DFT results

InGaZnO4 in the amorphous phase, Zn atom (with a share of the trapped electrons; neighbours O at 1.89 and 2.01 Å; nearest metal Ga at 2.48 Å; 1.63 Å from the defect) at an O vacancy (charge 0; the missing O was bonded to 1 Ga and 2 Zn; nearest metals Zn at 1.6 Å, Ga at 1.7 Å, Zn at 1.8 Å, Zn at 2.7 Å and Zn at 3.3 Å)
functional: HSE06 on r²SCAN geometries
remark: such values missed their lab check; a learned potential made the glass
QCC C_Q for Zn-67: 41.8 MHz
quadrupolar asymmetry: 0.31